crystal, symmetry, functional, formation energy from the elements [eV per atom]
CaZr2TeO8, Cmmm, DFT (r2SCAN), -2.79
Nb5Cr4Ru, "P4/mmm, tetragonal", DFT (r2SCAN), 0.04
Na2Ce2Cl7, Imm2, r2SCAN+U, -2.39
Bi2CuTaO6, "P2_1/c, monoclinic", DFT (r2SCAN), -1.76
Ag3ClF3, P-1, DFT (r2SCAN), -1.07
RbSnS3, "P-1, triclinic", r2SCAN+rVV10, -0.84
C11H4O3S2, "P2_1, monoclinic", r2SCAN+rVV10, -0.10
L10 FeNi, P4/mmm, DFT (r2SCAN), -0.10
Y8CoGa3, "P6_3mc, hexagonal", DFT (r2SCAN), -0.44
Mg2Zr5O12, "P-1, triclinic", DFT (r2SCAN), -3.54
CsAgMnSe2, "I-4m2, tetragonal", r2SCAN+rVV10, -0.94
CaBi2TaO8, "Cmmm, orthorhombic", DFT (r2SCAN), -1.99
TlBa2YS5, "Cmc2_1, orthorhombic", r2SCAN+rVV10, -1.90
CaPdGaGe2, I4mm, DFT (r2SCAN), -0.53
MgAl2B28, "Cm, monoclinic", DFT (r2SCAN), -0.09
Sr2Cu4Ge3Sb, P-4m2, DFT (r2SCAN), -0.37
Pd7ZnSb2Te2, "I4/mmm, tetragonal", DFT (r2SCAN), -0.36
Ca8PdPt2, "Cm, monoclinic", DFT (r2SCAN), -0.55
V5SiB2, I4/mcm, DFT (r2SCAN), -0.76
Ti2SnTaO8, "Cmmm, orthorhombic", r2SCAN+U, -2.90
K3GdNb2O8, "P-3m1, trigonal", DFT (r2SCAN), -2.81
FrPN2, "C2/c, monoclinic", DFT (r2SCAN), -0.64
Sr2NiGe2, C2/m, DFT (r2SCAN), -0.53
BaCuZn4, "C2/m, monoclinic", DFT (r2SCAN), -0.15
Sc5Ag3, P4/mmm, DFT (r2SCAN), -0.19
FeTe3O7Cl, "P2_1/c, monoclinic", r2SCAN+U+rVV10, -1.24
Ba4PIBr2, "P2/m, monoclinic", r2SCAN+rVV10, -1.79
YAgGa, "P-62m, hexagonal", DFT (r2SCAN), -0.54
Cs3Ho2TmSe6, "C2/m, monoclinic", r2SCAN+rVV10, -2.04
TiFeCoZn, P-4m2, DFT (r2SCAN), -0.10
Zr3PdPt2ZnAl2, Amm2, DFT (r2SCAN), -0.97
YSc4Pd5, P4/mmm, DFT (r2SCAN), -0.90